First-principles data

## La$_{5}$Ir$_{2}$Au (No. 140), Mössbauer signal from 197Au nuclei
r2SCAN results
ΔE$_{Q}$(Au): -1.09 mm/s
EFG tensor eigenvalue V$_{zz}$ for Au: -10.3 ×10²¹ V/m²
EFG asymmetry parameter η at the Au site: 0.00

## Cu(O2)F2 (C2/m)
r²SCAN+rVV10 results
m$_{e}$*[010]: 7.3 mₑ

## PtAu$_{2}$F$_{8}$ (No. 14)
r2SCAN results
EFG tensor eigenvalue V$_{zz}$ for Au: -22.6 ×10²¹ V/m²
EFG asymmetry parameter η at the Au site: 0.16
absolute value of the nuclear quadrupole coupling constant of gold: 299 MHz
highest-frequency Au NQR line: 150 MHz

## Pt(111) deposited on α-silicon nitride-structured Si$_{3}$N$_{4}$(10$\bar{1}$0)
r²SCAN+rVV10 with HSE06 band edges results
Schottky barrier Φ$_{n}$: 4.70 eV